DFT results

Q: What does PBEsol ΔSCF on r2SCAN+rVV10 geometries give for a surface O atom (bonded to Si, and to W of the adsorbate; 0.4 Å below the adsorbate-free surface's top heavy atom; one of 3 alike) beside the adsorbed product of the step O-H* + (O)2WF4* → (O)3WF3* + HF (earlier: WF6 binds at O-H and loses F as HF, then the grafted group loses F as HF to another O-H) on amorphous SiO$_2$ surface at a coverage of 4.1 OH per nm² (surface coverage 0.69 nm⁻²) (remark: its lab check passed, but had no case like this; one small patch, and a learned potential made the glass; the surface is metastable, as it has a lower form; the product may have lower forms)?
A: The core-level O 1s binding energy (from the vacuum level of the adsorbate-free surface, calibrated to one measured line) is 537.75 eV and the core-level O 1s binding-energy shift (relative to the substrate's own line) is -0.41 eV.

Task: estimate the HSE06 ΔSCF on r2SCAN+rVV10 geometries result for an O atom (in HHfI2O; bonded to H and Hf, and to Hf of the surface) of the adsorbed product of the step O-HfI3* + H2O → O-HfI2(OH)* + HI (earlier: HfI4 binds at O-H and loses I as HI) on hydroxylated ($\bar{1}$11) face of monoclinic-phase HfO$_2$ bearing 2.3 terminal and 2.3 bridging OH groups per square nanometer (surface coverage 0.76 nm⁻²) (remark: its lab check passed, but had no case like this; the product may have lower forms).
Answer: core-level O 1s binding energy (from the vacuum level of the adsorbate-free surface, calibrated to one measured line) 536.92 eV and core-level O 1s binding-energy shift (relative to the substrate's own line) 1.73 eV

Task: estimate the r2SCAN ΔSCF on r2SCAN+rVV10 geometries result for a surface O atom (bonded to H and 2 Al; donating an H bond to O; 2.4 Å below the adsorbate-free surface's top heavy atom) beside adsorbed atomic O on amorphous Al$_2$O$_3$ surface at a coverage of 7.2 OH per nm² (surface coverage 0.90 nm⁻²) (remark: one small patch, and a learned potential made the glass; the surface is metastable, as it has a lower form; at best metastable, as a reacted form is lower; a bond of the surface opens).
Answer: core-level O 1s binding energy (from the vacuum level of the adsorbate-free surface, calibrated to one measured line) 537.67 eV, core-level O 1s binding-energy shift (relative to the substrate's own line) 1.64 eV, initial-state part of the O 1s shift (relative to the substrate's own line) 1.08 eV and final-state (screening) part of the O 1s shift (relative to the substrate's own line) 0.56 eV